ordered In0.8Al0.2N (R3m, no. 160) | r²SCAN (remark: without LO-TO splitting) | ω_max(Γ): 761 cm-1